Computed values

compound & space group & case & functional & surface energy [J/m²] \\
\hline
VCo₃Ni₄ intermetallic & I4/mmm, No. 139 & (100) surface plane, film thickness 5.2 Å & MACE-MPA-0 (machine-learned potential) & 2.56 \\